Formula & Space group & Case & Functional & Result \\
\hline
Si$_{3}$C$_{5}$ & No. 215 & -0.75% equibiaxial strain in (001) & PBE+D3 & softest optical mode frequency at q = 0 (negative if unstable) 387.0 cm-1 \\
MoWO6 & P4mm & -2.4% biaxial strain in the (001) plane, other dimensions held & DFT (PBE) & softest optical mode frequency at q = 0 (negative if unstable) -302.4 cm-1 \\
K$_{4}$SnS$_{4}$ & No. 215 & - & DFT-LDA & softest optical mode frequency at q = 0 (negative if unstable) 44.88 cm-1 \\
ordered Na$_{0.75}$Li$_{0.25}$Br & No. 215 & - & DFT (PBEsol) & softest optical mode frequency at q = 0 (negative if unstable) 35.32 cm-1; direction-averaged optical dielectric constant 2.463 \\
LaScGe & I4/mmm & - & PET-OMAD-S (machine-learned potential) & softest optical mode frequency at q = 0 (negative if unstable) 75.13 cm-1 \\
zinc-blende CdTe & F-43m & -1% uniaxial strain along [001] & DFT (PBE) & softest optical mode frequency at q = 0 (negative if unstable) 143.6 cm-1 \\
EuZrS2F2 & P4mm & - & SevenNet-0 (machine-learned potential) & softest optical mode frequency at q = 0 (negative if unstable) 81.86 cm-1 \\
Ti$_{4}$Ir$_{7}$Ge$_{6}$ & No. 229 & - & PET-OMat-S (machine-learned potential) & softest optical mode frequency at q = 0 (negative if unstable) -67.60 cm-1 \\